With RPBE at r2SCAN's lattice, we obtain for the (Al_La–V_O) defect complex in A-type La2O3 (q = -1 e, O site (CN = 4), C1 symmetry, approximately Cs) a mean distance from Al to 3 O neighbours (for the defect's Al) of 1.874 Å.